Simulation summary

alpha-quartz SiO2 in P3221, no. 154, Ir_{i} defect, charge 0, spin 1/2, about C1 symmetry, nucleus: Ir with 2 O at 1.97 to 2.11 Å and 1 Si at 2.25 Å, part of the defect and with the most spin by HSE06 hybrid DFT (remark: transition-metal guests' couplings missed their lab check; much of the isotropic part may be the PAW potential's error; the PAW potential made test molecules' isotropic parts too large; the orbital term is left out, and may be large; the isotropic part lacks core polarization; in a test radical the isotropic part was over 25% off the all-electron value) => principal ¹⁹³Ir hyperfine value (smallest in size) 296 MHz, principal ¹⁹³Ir hyperfine value (middle in size) 328 MHz, principal ¹⁹³Ir hyperfine value (largest in size) 345 MHz